Al(111) (clean surface), ordered monolayer of the carboxylic acid C12H24O2 (R-COOH → RCOO* + ½ H2, R = undecyl), molecular coverage 3.63 nm⁻², 1 per periodic cell
functional: BEEF-vdW on rev-vdW-DF2 geometries
remark: not checked against measurements; a thicker slab binds a little more weakly
average reaction energy per adsorbate (uncoated surface and gas as reference, negative = favourable): -2.40 eV

HfZrO4 (Pc), La on Zr's site next to Sr on Hf's site, an ordered alloy, in its lowest form at each charge
functional: DFT (r2SCAN)
remark: the pair may not be bound; not checked against measurements
relaxation volume in charge state -3 with the Fermi level at the valence band maximum: 30.3 Å^3
charge-state -3 relaxation volume, Fermi level pinned to the conduction band edge: 24.1 Å^3
sensitivity of the defect formation energy to biaxial tensile strain in the (001) plane, charge state -3, electron chemical potential at the VBM: -489 meV/%
dE^f/dε under [100] uniaxial tension, charge state -3, E_F = E_V: -79 meV/%

reaction W((CH3)3CN)2(N(CH3)2)2(g) + 6 H2O2(g) → W(s) + 12 CO(g) + 21 H2(g) + 2 N2(g)
functional: optB88-vdW//rev-vdW-DF2
remark: this method missed its lab check, putting depositions too far uphill
electronic contribution to the reaction energy: 4.62 eV
free energy change of the reaction at 200 °C, 1 bar of each gas: -18.19 eV
free energy change of the reaction at 300 °C, 1 bar of each gas: -21.91 eV
free energy change of the reaction at 400 °C, 1 bar of each gas: -25.66 eV

C_i near SiO₂ on polar-face 4H-SiC (model 3), SiO₂/4H-SiC interface #2 (C-face, (0001̄)), 5.0 Å on the amorphous SiO₂ side, neighbours 1 O + 1 Si for q = +2 and 1 O + 2 Si for q = -2
functional: TASK
remark: one site in one model; includes a wider rearrangement of the stack; the defect moves or rebonds away from this site; the same calculation in HSE06 missed its lab check
U_eff = E(q+1) + E(q−1) − 2E(q) at q = -1: 0.79 eV

bismuth-doped In₂O₃ (Ia-3) with [Bi_In] = 1.9×10²¹ cm⁻³ (6.25% of that sublattice), periodically repeated neutral dopants, site with 6 O neighbors and point symmetry -3, r2SCAN lattice constants of the pristine host, no SOC
functional: DFT (r2SCAN)
remark: not checked against measurements; another form is close in energy, and other methods may prefer it; one dopant per cell can't show mixed charge states
number of free carriers per dopant atom in the host bands: 0.00

(0001) face of beta-Si₃N₄ carrying 6.0 NH₂ and 6.0 NH groups per square nanometer, etch step (*N)2(*NH)SiF + HF(g) → (*N)2SiF2···*NH2 (HF adding across the Si-N back bond (to *NH); biaxially strained by +2%), 1.56 nm² surface cell
functional: transition-state theory on RPBE//r2SCAN+rVV10
remark: r2SCAN+rVV10 missed its lab check on barriers; a higher saddle may lie on the way
log base 10 of the per-second reaction rate constant of the adsorbed species at 25 °C: -14.4
log base 10 of the per-second reaction rate constant of the adsorbed species at 250 °C: -2.9
log base 10 of the per-second reaction rate constant of the adsorbed species at 600 °C: 3.2

HfF₄(100) with a single extra HfF₄ formula unit, reaction HfH3* + F* + SiH4(g) → HfH4* + SiH3F(g) at the added Hf atom (originally bonded to 6 F), 1.52 nm² surface cell
functional: RPBE//r2SCAN+rVV10
remark: not checked against measurements
ligand uptake energy (negative = exothermic): -0.56 eV

(001)-oriented polar orthorhombic Hf₀.₅Zr₀.₅O₂ (space group Pca2_1) between short-circuited (110)-oriented tungsten electrodes, 8 cation planes thick, ordered alloy, bcc W strained to fit the film, abrupt single-domain model, polarization counted from cubic fluorite, with Hf in place of all the outermost cations at its top interface
functional: r2SCAN+rVV10
remark: not checked against measurements
ferroelectric modulation of the two-interface mean electron barrier (P↑ minus P↓): -0.02 eV
[E(P↑) − E(P↓)]/A: 0.02 J/m^2
top-electrode voltage that equalises the energies of the two polarisation states (to first order): -0.01 V

densified amorphous SiO2, reaction Si-O + HCl → Si-Cl + H-O of one molecule with one Si-O bond, at one 1.65 Å bond picked for a low product, with the attacked Si bonded to 4 O, and the leaving O to 2 Si at an angle of 123° to the bond, at the transition state
functional: r2SCAN+rVV10
remark: the glass is a bond-switching model
magnitude of the imaginary frequency with all other glass atoms fixed: 419 cm^-1
leaving-group distance d(Si–O_lg) at the attacked Si: 1.78 Å
distance from the molecule-derived Cl to the attacked Si site: 2.49 Å
d(Cl_molecule–H_transferred): 1.40 Å
internuclear distance r from the migrating H to the leaving-group O: 1.40 Å

bare AlN(10-10), band of the antisymmetric N-C stretch of CH3 bonded to N (mixed with the rock of CH3 bonded to N; the 3rd highest in wavenumber of 3 such; 2 modes per cell) at the reacting site after the step Hf(NMe2)4 → Hf(NMe2)3* + NMe2*, 0.9 nm² cell
functional: r2SCAN+rVV10
remark: not checked against measurements; the product may have lower forms
IR intensity per cell with the field normal to the surface: 0.1 km/mol

amorphous In-Ga-Zn-O (In:Ga:Zn = 3:2:1), In atom (bonded to 6 O at 2.10 to 2.32 Å), pristine, quenched model 8
functional: LAK on r2SCAN geometries
remark: such values missed their lab check, which had only other elements; a learned potential made the glass
C_Q (e²qQ/h) of ¹¹⁵In: -159 MHz

the first transition state in the aqueous cleavage of the Si-N bond of Si(OH)3-NH2 (a cluster model of silicon nitride) by HF, 4 further explicit waters, etchant at 1 mol/L, associative path; at this point: Si-F forms
functional: ωB97M-V/SMD//B3LYP-D4
Si–N(leaving group) Wiberg bond index: 0.49
charge of the central Si in Knizia's intrinsic atomic orbital scheme: 1.90 e
IAO charge on the leaving N: -0.78 e
forming-bond Si–F Wiberg index: 0.16

the reaction Ru(C6H6)(chd)* → Ru(chd)* + C6H6* on Al-terminated RuAl(100) precovered with 1.9 CH3CH(CH2)CH3 per nm², 1.61 nm² cell, chd: 1,3-cyclohexadiene
functional: harmonic transition-state theory on optB88-vdW//rev-vdW-DF2
remark: the same calculation in rev-vdW-DF2 missed its lab check on clean surfaces' barriers; only an estimate, as no saddle converged; may be too fast, as any rise to the separated fragments isn't counted
log10(k_f/s⁻¹) at 200 °C: 0.6
log10(k_f/s⁻¹) at 300 °C: 2.9
log10(k_f/s⁻¹) at 400 °C: 4.6
log10 γ (reaction probability per gas-phase collision with the surface, no blocking by the layer, 300 °C): -6.7

bare Rh(111), surface Rh atom (bonded to 9 Rh, and to 2 C of the adsorbate; 0.2 Å above the adsorbate-free surface's top heavy atom) beside the adsorbed product of the step Et* → CH2=CH2* + H* (earlier: Et is adsorbed alone), coverage 1.01 per nm²
functional: r2SCAN ΔSCF on r2SCAN+rVV10 geometries
remark: the product may have lower forms
E_B(Rh 3d5/2) (E_F = 0, calibrated to one experimental line): 307.25 eV
Rh 3d5/2 CLS relative to the substrate component: 0.03 eV
Rh 3d5/2 initial-state shift vs. the substrate line: -0.24 eV
final-state (screening) contribution to the Rh 3d5/2 binding energy shift from the substrate line: 0.27 eV

amorphous Ga-Zn oxide (Ga:Zn = 1:5), Zn atom (bonded to 4 O; 2.95 Å from the defect) at an O vacancy holding one H (charge -1; as H on metal; the missing O was bonded to 1 Ga and 2 Zn; nearest metals Ga at 1.5 Å, Zn at 1.5 Å, Zn at 1.9 Å, Zn at 3.1 Å and Zn at 3.2 Å)
functional: LAK on r2SCAN geometries
remark: such values missed their lab check; a learned potential made the glass; it may ionize in a larger cell; metals trap two of the electrons, and in HSE06 such forms are almost never as stable as charge +1
⁶⁷Zn quadrupolar coupling constant C_Q: -31.5 MHz

homogeneous gas-phase protolytic reaction between PtF₆ and CH₃OH producing Pt(CH₃O)F₅ and HF
functional: transition-state theory with Eckart tunneling on r2SCAN-D4//ωB97X-D3(BJ)
remark: the same calculation in ωB97M-V missed its lab check on rates; in ωB97M-V at 300 °C it's limited by collisions, so only an upper bound; overstated, as the saddle lies below the reactants; strong spin-orbit coupling is left out
log10(k_∞/cm³ molecule⁻¹ s⁻¹) at 100 °C: -12.4
log10(k_∞/cm³ molecule⁻¹ s⁻¹) at 200 °C: -12.3
log10(k_∞/cm³ molecule⁻¹ s⁻¹) at 300 °C: -12.2
log10(k_∞/cm³ molecule⁻¹ s⁻¹) at 400 °C: -12.1